AlB₃P₂As₂(112̄0) in R3m, no. 160, thickness t = 8.5 Å | GGA-PBEsol | ionization potential 5.12 eV
ordered In₀.₄Ga₀.₄Al₀.₂As(112̄0) in R3m, no. 160, thickness t = 4.2 Å | r²SCAN | ionization potential 5.54 eV
SiO₂, film with its surfaces parallel to the (001) planes, roughly 9 Å in thickness, outermost O sites occupied by S | PBE0@PBE | ionization potential 8.30 eV
InSc₂YN₄(100) in I4̄m2, no. 119, thickness t = 11.6 Å | PW91 | ionization potential 3.50 eV
wolframite-type TaScO₄(001) in P2/c, no. 13, thickness t = 7.7 Å | GGA-PBEsol | ionization potential 6.53 eV
CdZn3O4 in P3m1, (11-20) surface, 5.0 Å film | r2SCAN+D3(BJ) | ionization potential 6.07 eV
ordered CdSe₀.₂₅Te₀.₇₅(112̄0) in R3m, no. 160, thickness t = 4.6 Å | GGA-PBE | ionization potential 5.49 eV
rutile GeO2 in P42/mnm, (100) surface, 4.4 Å film | PBE+D3(BJ) | ionization potential 8.57 eV
WSSe in Cm, no. 8, 2D sheet, 1-layer | TPSS | ionization potential 5.39 eV
ordered AlP₀.₄As₀.₆(100) in Imm2, no. 44, thickness t = 5.9 Å | GGA-PBEsol | ionization potential 5.42 eV
In2Te5 in Cmc21, sheet, 1 layer | PBE0@PBE | ionization potential 5.74 eV
ordered Mg₀.₅Cd₀.₅Te(112̄0) in R3m, no. 160, thickness t = 9.3 Å | DFT-LDA | ionization potential 5.80 eV
ordered SnS₀.₅Se₁.₅ in P2₁/m, no. 11, 2D sheet, 3-layer-thick film | PBE0@PBE (remark: doubtful) | ionization potential 6.97 eV
ordered In₀.₅Ga₀.₅Sb(112̄0) in P3m1, no. 156, thickness t = 6.7 Å | PBE+D3(BJ) | ionization potential 4.75 eV
tetradymite-type Sb2SeTe2 in R-3m, sheet, 3 layers | PBEsol+D3 | ionization potential 4.56 eV
BiSbSe₃(100) in Pnma, no. 62, thickness t = 17.4 Å | WC | ionization potential 5.27 eV